* InGaZnO4 in a low-density amorphous state at 5.24 g/cm³, O atom (bonded to 1 In, 1 Ga and 1 Zn; 2.96 Å from the defect) at an O vacancy holding one H (charge -1; as H on metal; the missing O was bonded to 2 Ga and 1 Zn; nearest metals Zn at 1.5 Å, Ga at 1.7 Å, Ga at 2.1 Å, In at 3.3 Å and In at 3.8 Å): r²SCAN (remark: such values missed their lab check; a learned potential made the glass; metals trap two of the electrons, and in HSE06 such forms are almost never as stable as charge +1) ¹⁷O quadrupole coupling C_Q (eQV_zz/h) 5.18 MHz, η (EFG) 0.85